Computed values

compound & space group & system & method & volume per atom [Å³ per atom] \\
\hline
ordered Sn$_{0.2}$Ge$_{0.8}$Te & Cm & +1.2% uniaxial strain along [100] & PET-OMAD-S (machine-learned potential) & 27.2 \\
Ge3 Si2 Sn1 & I$\bar{4}$m2 & - & GFN1-xTB (tight binding) & 24.5 \\